Relaxed structures from a DFT study of interstitial B at the Si core of the Lomer edge dislocation in SiC (F-43m)

They can include metastable forms and reference structures, such as a clean host or a free molecule. Learned potentials proposed many of the starting structures, and made any amorphous part.

The defect in the dipole's cell (BC280Si280, charge +2, net moment 1 μB), relaxed in r2SCAN:
561
Lattice="15.3561 -15.482 -1.5404 15.3562 15.482 1.5401 0 0 12.3218" pbc="T T T"
Si 15.297 -13.823 0
C 13.908 -12.651 0.001
C 16.957 -12.724 -0.002
Si 15.74 -9.395 0.002
Si 18.818 -9.438 0.002
Si 12.732 -9.317 0.002
Si 9.725 -9.205 0.002
C 14.274 -8.263 0.003
C 17.312 -8.304 0.001
C 20.426 -8.346 0.002
C 8.185 -8.19 0.001
C 11.267 -8.203 0.003
Si 6.648 -5.159 0
Si 9.724 -5.161 0.003
Si 12.74 -5.078 0.006
Si 15.743 -4.998 0.008
Si 18.824 -4.944 0.005
Si 21.968 -4.87 0.006
Si 25.119 -4.872 0.006
C 8.185 -4.169 0
C 11.2 -4.063 0.008
C 5.179 -4.049 -0.006
C 14.181 -3.924 0.014
C 17.224 -3.865 0.005
C 20.344 -3.79 0.004
C 26.744 -3.792 0.004
C 23.544 -3.691 0.004
Si 7.043 -1.039 -0.006
Si 9.35 -1.041 0.005
Si 4.136 -0.706 -0.004
Si 12.238 -0.707 0.011
Si 1.098 -0.596 0
Si 15.277 -0.598 0.004
Si 18.371 -0.52 0.003
Si 28.717 -0.519 0.001
Si 21.556 -0.363 0.003
Si 25.531 -0.363 0.002
C 15.056 -14.908 1.54
Si 14.063 -11.563 1.541
Si 17.108 -11.631 1.54
C 18.751 -10.556 1.539
C 15.657 -10.488 1.541
C 12.672 -10.371 1.542
Si 8.184 -7.181 1.542
Si 11.268 -7.185 1.543
Si 14.285 -7.197 1.543
Si 17.323 -7.192 1.542
Si 20.428 -7.187 1.545
C 6.639 -6.169 1.541
C 9.73 -6.171 1.543
C 12.776 -6.119 1.545
C 15.791 -6.088 1.545
C 18.866 -6.073 1.542
C 21.987 -6.032 1.545
Si 8.187 -3.17 1.541
Si 5.249 -3.016 1.537
Si 11.129 -3.022 1.546
Si 14.056 -2.836 1.548
Si 17.107 -2.764 1.544
Si 20.262 -2.664 1.544
Si 26.824 -2.665 1.543
Si 23.543 -2.532 1.544
C 6.769 -2.039 1.535
C 9.608 -2.045 1.544
C 3.919 -1.764 1.538
C 15.476 -1.679 1.546
C 18.568 -1.615 1.544
C 28.519 -1.614 1.542
C 21.776 -1.48 1.543
C 25.311 -1.48 1.543
Si 6.196 1.438 1.522
Si 10.197 1.417 1.537
Si 3.021 1.592 1.539
Si 13.356 1.583 1.545
Si 16.433 1.656 1.544
Si 19.446 1.758 1.543
Si 27.64 1.758 1.542
Si 22.255 2.088 1.542
Si 24.83 2.088 1.542
C 8.176 2.414 1.491
C 4.764 2.66 1.535
C 11.612 2.653 1.547
C 14.774 2.754 1.544
C 17.821 2.829 1.543
C 20.702 3.051 1.542
C 26.383 3.051 1.542
C 23.543 3.325 1.542
Si 12.911 6.037 1.547
Si 15.988 6.085 1.544
Si 18.996 6.165 1.542
Si 22.002 6.277 1.541
C 8.187 7.12 1.549
C 11.302 7.131 1.545
C 14.417 7.175 1.544
C 17.455 7.22 1.542
C 20.46 7.279 1.541
Si 18.995 10.412 1.538
Si 12.904 10.533 1.545
Si 15.992 10.488 1.542
C 14.508 11.617 1.542
C 17.559 11.571 1.54
Si 23.542 -7.191 1.552
C 12.459 -1.771 1.552
Si 6.613 5.986 1.572
Si 9.761 5.98 1.572
Si 15.295 -13.823 3.08
C 13.906 -12.651 3.081
C 16.952 -12.724 3.079
Si 15.736 -9.394 3.08
Si 18.81 -9.431 3.077
Si 12.73 -9.317 3.082
Si 9.724 -9.205 3.082
C 14.27 -8.263 3.082
C 17.305 -8.301 3.08
C 20.417 -8.339 3.078
C 8.184 -8.191 3.081
C 11.265 -8.204 3.082
Si 6.648 -5.157 3.081
Si 9.723 -5.159 3.083
Si 12.736 -5.075 3.084
Si 15.738 -4.995 3.083
Si 18.823 -4.945 3.083
Si 21.966 -4.87 3.084
Si 25.118 -4.873 3.085
C 8.185 -4.166 3.082
C 5.178 -4.051 3.079
C 11.197 -4.059 3.085
C 14.172 -3.916 3.084
C 17.22 -3.865 3.083
C 20.342 -3.79 3.083
C 26.743 -3.792 3.083
C 23.543 -3.691 3.083
Si 7.038 -1.031 3.075
Si 9.34 -1.04 3.084
Si 4.161 -0.681 3.073
Si 12.219 -0.693 3.088
Si 1.108 -0.589 3.08
Si 15.268 -0.594 3.085
Si 18.366 -0.519 3.084
Si 28.72 -0.518 3.081
Si 21.554 -0.362 3.083
Si 25.531 -0.362 3.082
C 5.892 0.386 3.063
C 10.485 0.377 3.092
C 2.787 0.513 3.077
C 13.588 0.506 3.087
C 16.674 0.571 3.084
C 19.767 0.672 3.083
C 27.319 0.673 3.082
C 22.725 1.071 3.082
C 24.36 1.071 3.082
Si 8.179 3.604 3.096
Si 4.887 3.768 3.08
Si 11.48 3.757 3.091
Si 14.618 3.846 3.086
Si 17.664 3.917 3.083
Si 20.61 4.102 3.082
Si 26.473 4.102 3.082
Si 23.541 4.29 3.082
C 6.586 4.794 3.083
C 9.776 4.782 3.087
C 12.972 4.917 3.087
C 16.069 4.992 3.084
C 19.055 5.11 3.082
C 22.012 5.273 3.081
C 25.071 5.273 3.082
Si 11.294 8.282 3.091
Si 14.404 8.286 3.085
Si 17.444 8.288 3.081
Si 20.458 8.298 3.081
C 9.741 9.448 3.086
C 12.859 9.403 3.085
C 15.939 9.397 3.082
C 18.953 9.369 3.079
Si 14.623 12.718 3.082
Si 17.676 12.651 3.08
C 16.255 13.806 3.081
C 15.048 -14.909 4.62
Si 14.056 -11.563 4.621
Si 17.092 -11.629 4.618
C 15.647 -10.484 4.62
C 18.729 -10.546 4.616
C 12.668 -10.37 4.622
Si 8.185 -7.181 4.621
Si 11.268 -7.185 4.622
Si 14.284 -7.196 4.622
Si 17.32 -7.191 4.62
Si 20.426 -7.188 4.62
Si 23.538 -7.192 4.621
C 6.639 -6.171 4.62
C 9.731 -6.172 4.621
C 12.776 -6.119 4.622
C 15.789 -6.086 4.621
C 18.864 -6.073 4.622
C 21.985 -6.031 4.623
Si 8.186 -3.166 4.623
Si 5.25 -3.01 4.619
Si 11.129 -3.022 4.624
Si 14.059 -2.838 4.622
Si 17.109 -2.765 4.623
Si 20.262 -2.664 4.623
Si 26.824 -2.665 4.622
Si 23.543 -2.532 4.623
C 6.771 -2.029 4.623
C 9.608 -2.042 4.627
C 3.919 -1.76 4.611
C 12.463 -1.776 4.622
C 15.479 -1.681 4.623
C 18.569 -1.615 4.623
C 28.519 -1.614 4.621
C 21.776 -1.48 4.623
C 25.311 -1.48 4.623
Si 6.202 1.44 4.608
Si 10.181 1.422 4.644
Si 3.02 1.595 4.618
Si 13.353 1.584 4.629
Si 16.433 1.656 4.625
Si 19.446 1.757 4.623
Si 27.638 1.758 4.622
Si 22.255 2.088 4.623
Si 24.829 2.088 4.622
C 8.154 2.408 4.622
C 4.758 2.662 4.617
C 11.607 2.65 4.632
C 14.772 2.753 4.627
C 17.821 2.829 4.624
C 20.702 3.051 4.622
C 26.381 3.051 4.622
C 23.542 3.325 4.622
Si 9.745 5.946 4.635
Si 6.596 5.978 4.62
Si 12.904 6.036 4.628
Si 15.987 6.085 4.623
Si 18.995 6.165 4.621
Si 22.001 6.277 4.621
C 8.179 7.112 4.627
C 11.292 7.121 4.63
C 14.414 7.173 4.625
C 17.454 7.22 4.621
C 20.46 7.279 4.621
Si 18.995 10.412 4.62
Si 12.905 10.534 4.623
Si 15.992 10.489 4.621
C 14.509 11.618 4.621
C 17.56 11.572 4.619
Si 4.143 -0.689 6.148
C 5.857 0.381 6.146
Si 8.091 3.628 6.123
Si 4.85 3.779 6.149
Si 15.277 -13.823 6.16
C 13.893 -12.65 6.162
C 16.917 -12.721 6.16
Si 15.734 -9.393 6.161
Si 18.806 -9.43 6.158
Si 12.729 -9.316 6.162
Si 9.724 -9.204 6.162
C 14.269 -8.261 6.163
C 17.303 -8.3 6.162
C 20.416 -8.34 6.164
C 8.185 -8.19 6.162
C 11.265 -8.203 6.163
Si 6.649 -5.159 6.159
Si 9.726 -5.161 6.161
Si 12.74 -5.078 6.162
Si 15.742 -4.998 6.161
Si 18.824 -4.946 6.162
Si 21.966 -4.87 6.162
Si 25.118 -4.872 6.162
C 8.187 -4.17 6.159
C 5.178 -4.053 6.157
C 11.201 -4.062 6.161
C 14.179 -3.922 6.16
C 17.224 -3.866 6.163
C 20.344 -3.791 6.163
C 26.743 -3.792 6.163
C 23.543 -3.691 6.163
Si 7.036 -1.018 6.162
Si 9.354 -1.042 6.171
Si 12.255 -0.72 6.164
Si 1.099 -0.591 6.158
Si 15.284 -0.601 6.165
Si 18.373 -0.521 6.164
Si 28.716 -0.518 6.161
Si 21.557 -0.363 6.163
Si 25.53 -0.363 6.163
C 10.543 0.341 6.176
C 2.77 0.51 6.157
C 13.611 0.496 6.167
C 16.685 0.569 6.165
C 19.772 0.671 6.163
C 27.315 0.672 6.162
C 22.726 1.071 6.163
C 24.359 1.071 6.163
Si 11.479 3.742 6.175
Si 14.621 3.845 6.166
Si 17.666 3.917 6.163
Si 20.611 4.102 6.162
Si 26.47 4.103 6.162
Si 23.541 4.29 6.162
C 6.546 4.82 6.152
C 9.752 4.759 6.187
C 12.968 4.914 6.17
C 16.07 4.993 6.164
C 19.055 5.111 6.162
C 22.012 5.273 6.162
C 25.069 5.274 6.162
Si 11.295 8.285 6.162
Si 14.404 8.288 6.162
Si 17.444 8.287 6.161
Si 20.458 8.298 6.16
C 9.739 9.448 6.163
C 12.86 9.405 6.162
C 15.939 9.397 6.16
C 18.953 9.367 6.159
Si 14.623 12.719 6.161
Si 17.677 12.654 6.156
C 16.255 13.807 6.159
C 15.042 -14.911 7.701
Si 14.056 -11.562 7.702
Si 17.091 -11.629 7.698
C 15.648 -10.483 7.703
C 18.734 -10.545 7.704
C 12.668 -10.369 7.703
Si 8.186 -7.18 7.702
Si 11.27 -7.185 7.703
Si 14.285 -7.196 7.703
Si 17.322 -7.19 7.703
Si 20.427 -7.186 7.703
Si 23.539 -7.185 7.701
C 6.64 -6.17 7.7
C 9.733 -6.171 7.702
C 12.778 -6.118 7.704
C 15.79 -6.086 7.703
C 18.866 -6.072 7.704
C 21.985 -6.03 7.704
Si 8.191 -3.176 7.699
Si 5.249 -3.016 7.695
Si 11.143 -3.031 7.704
Si 14.076 -2.851 7.701
Si 17.117 -2.768 7.704
Si 20.266 -2.665 7.704
Si 26.823 -2.666 7.703
Si 23.544 -2.532 7.703
C 9.617 -2.057 7.702
C 6.777 -2.039 7.693
C 3.909 -1.774 7.685
C 12.493 -1.799 7.702
C 15.492 -1.687 7.705
C 18.576 -1.617 7.704
C 28.516 -1.615 7.702
C 21.779 -1.481 7.704
C 25.31 -1.48 7.703
Si 6.017 1.453 7.676
Si 2.967 1.595 7.695
Si 13.417 1.567 7.713
Si 16.454 1.652 7.706
Si 19.453 1.757 7.704
Si 27.632 1.758 7.702
Si 22.256 2.088 7.703
Si 24.828 2.088 7.703
C 7.716 2.559 7.684
C 11.694 2.64 7.722
C 4.647 2.678 7.696
C 14.805 2.754 7.708
C 17.833 2.83 7.704
C 20.706 3.052 7.703
C 26.378 3.052 7.703
C 23.542 3.326 7.703
Si 6.598 5.989 7.69
Si 9.752 5.978 7.692
Si 12.907 6.042 7.704
Si 15.988 6.086 7.703
Si 18.996 6.165 7.702
Si 22.001 6.277 7.702
C 8.178 7.122 7.702
C 11.298 7.134 7.7
C 14.416 7.176 7.703
C 17.455 7.22 7.702
C 20.46 7.279 7.701
Si 18.994 10.411 7.699
Si 12.904 10.534 7.702
Si 15.992 10.488 7.699
C 14.508 11.618 7.701
C 17.558 11.57 7.695
Si 10.472 1.259 7.798
B 8.593 1.849 8.687
Si 15.285 -13.827 9.241
C 13.903 -12.65 9.242
C 16.943 -12.722 9.239
Si 15.737 -9.393 9.243
Si 18.811 -9.43 9.245
Si 12.731 -9.316 9.243
Si 9.725 -9.204 9.243
C 14.272 -8.261 9.244
C 17.307 -8.3 9.245
C 8.186 -8.189 9.243
C 11.267 -8.202 9.244
Si 6.649 -5.16 9.24
Si 9.727 -5.162 9.243
Si 12.743 -5.078 9.246
Si 15.744 -4.998 9.246
Si 18.826 -4.946 9.245
Si 21.968 -4.87 9.245
Si 25.119 -4.872 9.244
C 8.188 -4.171 9.24
C 5.178 -4.052 9.237
C 11.203 -4.062 9.247
C 14.182 -3.922 9.248
C 17.227 -3.867 9.245
C 20.346 -3.791 9.245
C 26.743 -3.792 9.244
C 23.544 -3.691 9.244
Si 9.4 -1.061 9.245
Si 7.038 -1.027 9.218
Si 4.113 -0.717 9.222
Si 1.088 -0.597 9.239
Si 15.304 -0.604 9.248
Si 18.381 -0.521 9.245
Si 28.713 -0.52 9.242
Si 21.559 -0.363 9.244
Si 25.53 -0.363 9.243
C 5.81 0.337 9.193
C 2.758 0.502 9.234
C 16.702 0.566 9.246
C 19.779 0.671 9.244
C 27.313 0.672 9.243
C 22.728 1.071 9.243
C 24.36 1.071 9.243
Si 4.847 3.775 9.235
Si 14.631 3.847 9.247
Si 17.67 3.918 9.244
Si 20.613 4.103 9.243
Si 26.47 4.103 9.243
Si 23.542 4.29 9.243
C 9.779 4.827 9.234
C 12.979 4.926 9.247
C 16.075 4.996 9.245
C 19.058 5.112 9.243
C 22.013 5.274 9.243
C 25.07 5.274 9.243
Si 11.296 8.288 9.241
Si 14.405 8.289 9.243
Si 17.444 8.287 9.242
Si 20.459 8.298 9.241
C 9.74 9.45 9.244
C 12.861 9.405 9.243
C 15.939 9.398 9.241
C 18.953 9.368 9.24
Si 17.67 12.646 9.234
Si 14.62 12.717 9.241
C 16.25 13.803 9.238
C 20.417 -8.334 9.252
Si 12.327 -0.772 9.268
C 10.71 0.215 9.305
C 13.651 0.481 9.251
Si 8.15 3.8 9.279
Si 11.506 3.752 9.252
C 6.545 4.84 9.274
C 8.497 2.104 10.231
Si 6.013 1.329 10.73
C 15.052 -14.909 10.782
Si 14.063 -11.563 10.783
Si 17.107 -11.632 10.782
C 18.757 -10.557 10.779
C 15.658 -10.487 10.782
C 12.673 -10.37 10.783
Si 8.186 -7.181 10.783
Si 11.27 -7.185 10.785
Si 14.286 -7.196 10.785
Si 17.323 -7.19 10.786
Si 20.428 -7.183 10.789
Si 23.543 -7.184 10.79
C 6.64 -6.17 10.781
C 9.732 -6.171 10.784
C 12.778 -6.118 10.787
C 15.792 -6.086 10.787
C 18.867 -6.071 10.787
C 21.988 -6.029 10.787
Si 8.189 -3.175 10.78
Si 5.252 -3.013 10.773
Si 11.142 -3.03 10.791
Si 14.079 -2.855 10.799
Si 17.117 -2.767 10.787
Si 20.267 -2.665 10.785
Si 26.823 -2.666 10.784
Si 23.544 -2.532 10.785
C 9.612 -2.056 10.791
C 6.778 -2.029 10.765
C 3.913 -1.77 10.775
C 12.498 -1.809 10.812
C 15.492 -1.688 10.789
C 18.576 -1.617 10.786
C 28.517 -1.615 10.783
C 21.78 -1.481 10.785
C 25.311 -1.481 10.784
Si 10.299 1.359 10.75
Si 2.98 1.573 10.776
Si 13.388 1.575 10.784
Si 16.447 1.654 10.785
Si 19.452 1.757 10.784
Si 27.636 1.758 10.783
Si 22.257 2.088 10.783
Si 24.83 2.088 10.783
C 11.656 2.643 10.783
C 4.741 2.666 10.772
C 14.793 2.753 10.785
C 17.83 2.83 10.784
C 20.705 3.052 10.783
C 26.382 3.052 10.783
C 23.543 3.325 10.783
Si 6.601 6.011 10.799
Si 9.756 5.992 10.782
Si 12.912 6.043 10.786
Si 15.99 6.087 10.785
Si 18.997 6.165 10.783
Si 22.002 6.278 10.783
C 8.182 7.129 10.789
C 11.301 7.135 10.787
C 14.418 7.178 10.785
C 17.456 7.221 10.783
C 20.461 7.28 10.782
Si 18.994 10.411 10.779
Si 12.905 10.533 10.784
Si 15.992 10.488 10.781
C 14.508 11.617 10.782
C 17.558 11.571 10.778
C 5.875 0.367 12.309
C 10.518 0.357 12.33
C 2.779 0.507 12.32
C 13.602 0.5 12.327
C 16.681 0.57 12.326
C 19.771 0.671 12.325
C 27.318 0.673 12.323
C 22.727 1.071 12.324
C 24.36 1.071 12.324
Si 11.502 3.743 12.326
Si 4.881 3.759 12.327
Si 14.625 3.845 12.325
Si 17.667 3.917 12.324
Si 20.612 4.102 12.323
Si 26.473 4.103 12.323
Si 23.542 4.29 12.323
C 6.592 4.801 12.319
C 9.785 4.798 12.32
C 12.975 4.92 12.325
C 16.072 4.994 12.325
C 19.056 5.111 12.324
C 22.013 5.274 12.323
C 25.071 5.274 12.323
Si 11.297 8.289 12.327
Si 14.406 8.289 12.325
Si 17.445 8.288 12.323
Si 20.459 8.298 12.322
C 12.861 9.406 12.325
C 15.94 9.398 12.323
C 18.953 9.368 12.321
C 9.742 9.45 12.327
Si 17.671 12.646 12.32
Si 14.62 12.716 12.323
C 16.251 13.803 12.321
Si 8.194 3.779 12.522
